DFT results

1. rock-salt ScN (Fm-3m): HSE03 calculated smallest direct gap 1.829 eV [measured: smallest direct gap = 2.1 eV (rock-salt)]
2. ordered Ga0.5Al0.5N, (11-20) thin film, approximately 8 Å thick, with In on the outermost Ga sites: DFT (PBEsol) calculated smallest direct gap 1.353 eV
3. In5GaTe2Se4 (Cm), ultrathin sheet, 2 layers thick: HSE06@PBE calculated smallest direct gap 1.435 eV
4. InBNP(11-20) surface (R3m), 10.2 Å thin film: HSE06 hybrid DFT calculated smallest direct gap 0.973 eV
5. ordered Sb2Se0.5S0.5Te2 (Pm), ultrathin sheet, 2 layers thick: DFT-LDA calculated smallest direct gap 0.453 eV
6. ordered GeSe0.5Te0.5(010) surface (Cm), 8.1 Å thin film: HSE06@PBE calculated smallest direct gap 1.415 eV
7. ordered Hg0.2Zn0.8Se0.8Te0.2(100) surface (Imm2), 8.4 Å thin film: AM05 calculated smallest direct gap 1.377 eV
8. Mg2Zn2S3Se (P3m1): PBE0@PBE calculated smallest direct gap 3.782 eV